Computed values

1. MgCd2Y3Au2Ag (Amm2), Amm2 order with 33% unlike pairs: PET-MAD-S 1.6 (machine-learned potential) energy relative to the Amm2 ordering with 67% unlike pairs 5.590 meV per atom